Calculated properties

crystal	space group	system	theory	result
Sr8Ir4Fe3Co	R3m, #160	-	PBEsol+SOC	density of electronic states g(E) within roughly 0.4 eV on either side of the Fermi level 0.905 states/eV per atom; maximum site-projected spin moment 2.175 Bohr magnetons; largest magnitude of the atomic orbital moment μL 0.062 Bohr magnetons
ZnV2O4	R3m, #160	NM calculation	vdW-DF2	density of electronic states g(E) within roughly 0.4 eV on either side of the Fermi level 0.548 states/eV per atom
TiRhPtZn	I-4m2, #119	-	LDA	density of electronic states g(E) within roughly 0.4 eV on either side of the Fermi level 0.607 states/eV per atom
Y3P2Bi	P-3m1, #164	-	PBEsol	density of electronic states g(E) within roughly 0.4 eV on either side of the Fermi level 0.293 states/eV per atom
C9H7Sb3	P-1, #2	-	HSE06+D3(BJ)	density of electronic states g(E) within roughly 0.4 eV on either side of the Fermi level 0.064 states/eV per atom
TaW3S7Te	P3m1, #156	-	rVV10	density of electronic states g(E) within roughly 0.4 eV on either side of the Fermi level 0.226 states/eV per atom
Nb2SSeTe2	P3m1, #156	using the Mo2SSeTe2 cell parameters	TASK	density of electronic states g(E) within roughly 0.4 eV on either side of the Fermi level 0.787 states/eV per atom
NbSi	P63/mmc, #194	-	r2SCAN	density of electronic states g(E) within roughly 0.4 eV on either side of the Fermi level 0.558 states/eV per atom; relative energy E_rel (reference: Cmmm structure) 10.70 meV/atom